Calculated properties

## ordered InAl<sub>0.5</sub>Ga<sub>0.5</sub>S<sub>3</sub> (space group R3), neutral gallium-on-indium antisite defect (site 2 of 2), 30-atom supercell, referenced to the pure elements
GGA-PBE results
formation energy: 0.1 eV